Computed values

Calculations on VCoSi (F-43m) (+3% uniaxial strain along [001]) with GGA-PBE (remark: doubtful) yield a relative permittivity ε_r (electronic contribution, averaged over directions) of 28.83.

Calculations on LaCuOS (#129) with LDA yield a relative permittivity ε_r (electronic contribution, averaged over directions) of 7.694 and a directionally averaged long-wavelength refractive index of 2.774.

With GGA-PBEsol, we obtain for ordered In0.5Al0.5N (#122) (+3.6% biaxial strain in (001), no Poisson relaxation) (remark: doubtful) a relative permittivity ε_r (electronic contribution, averaged over directions) of 6.722 and a directionally averaged long-wavelength refractive index of 2.593.

Calculations on RbPF6 (#148) with LDA yield a relative permittivity ε_r (electronic contribution, averaged over directions) of 1.953, a directionally averaged long-wavelength refractive index of 1.397 and a birefringence n_∥ − n_⊥ relative to the optic axis of 0.013.

With GGA-PBE, we obtain for TiSi2C3 (#119) (+2% biaxial strain in (001), no Poisson relaxation) (remark: doubtful) a relative permittivity ε_r (electronic contribution, averaged over directions) of 10.91.

With GGA-PBEsol, we obtain for ordered Sc0.5In0.5N (#123) (remark: doubtful) a relative permittivity ε_r (electronic contribution, averaged over directions) of 10.83 and a directionally averaged long-wavelength refractive index of 3.291.

With GGA-PBE, we obtain for BeS (#225) a relative permittivity ε_r (electronic contribution, averaged over directions) of 9.001, a directionally averaged long-wavelength refractive index of 3.000 and a birefringence n_∥ − n_⊥ relative to the optic axis of 0.000.

With GGA-PBE, we obtain for Li2SiO3 (Cmc21) (-0.8% biaxial strain in the (100) plane) a relative permittivity ε_r (electronic contribution, averaged over directions) of 2.717 and a directionally averaged long-wavelength refractive index of 1.648. In the lab, unstrained Li2SiO3 (Cmc21) shows a refractive index of 1.584 (at 589 nm, least principal value).